[r²SCAN+rVV10 with HSE06 band edges] MgSiAs₂(110)/CdGeAs₂(110) interface (remark: this method missed its lab check): valence band offset ΔE_v (positive if lower in the substrate) = -0.67 eV, conduction band offset ΔE_c (positive if lower in the substrate) = 0.64 eV